Formula	Space group	Method	Result
Rb2Th2S5	No. 64	r2SCAN+rVV10	energy above the hull (EAH) 4 meV/atom; cohesive energy of the solid 5.38 eV atom⁻¹; ρ 5.36 g/cm³; formation energy E_f calculated with spin–orbit coupling (SOC) -2.073 eV atom⁻¹
Zr9Cu2P4	No. 127	r²SCAN	nearest-neighbour Cu–P distance 2.33 Å; nearest-neighbour Zr–P distance 2.70 Å; nearest-neighbour Zr–Cu distance 2.73 Å
Ru2Zn6Ge	No. 12	r²SCAN	⟨q_Bader⟩(Ru) -0.53 e; ⟨q_Bader⟩(Zn) 0.14 e; ⟨q_Bader⟩(Ge) 0.20 e
Y3FeTe	No. 11	r2SCAN+rVV10	Fe–Fe nearest-neighbor distance 2.41 Å; nearest-neighbour Y–Fe distance 2.92 Å; nearest-neighbour Y–Te distance 3.15 Å
K2Ge4O7	No. 164	r2SCAN shifted to the HSE06 gap	refractive index perpendicular to the c axis at 589 nm 1.85; refractive index n_c at 589 nm 1.79
Hf6Rh7Ga16	Fm-3m	r²SCAN	reflectivity for light of wavelength 450 nm 50 %; reflectivity for light of wavelength 550 nm 53 %; reflectivity for light of wavelength 633 nm 49 %; reflectivity for light of wavelength 650 nm 48 %
Rb2MgSnF6	No. 225	r²SCAN	theoretical minimum direct band gap 4.81 eV; theoretical band gap in the presence of spin-orbit coupling 4.59 eV
Sc5PdAu4	No. 123	r²SCAN	nearest-neighbour Sc–Pd distance 2.88 Å; nearest-neighbour Sc–Au distance 2.92 Å
Ag4TeF10	No. 87	r²SCAN	average Bader volume per Ag atom 16.6 Å3; average Bader volume per Te atom 12.6 Å3; average Bader volume per F atom 12.7 Å3
TbZn2	No. 74	r²SCAN	reflectivity for light of wavelength 450 nm 43 %; reflectivity for light of wavelength 550 nm 53 %; reflectivity for light of wavelength 633 nm 57 %; reflectivity for light of wavelength 650 nm 58 %
TlLaGeS4	No. 11	r2SCAN+rVV10	⟨q_Bader⟩(Tl) 0.70 e; ⟨q_Bader⟩(La) 1.95 e; ⟨q_Bader⟩(Ge) 1.38 e; ⟨q_Bader⟩(S) -1.01 e
Rb2SbBr6	No. 225	r2SCAN+rVV10	average Bader volume per Rb atom 29.3 Å3; average Bader volume per Sb atom 17.3 Å3; average Bader volume per Br atom 37.1 Å3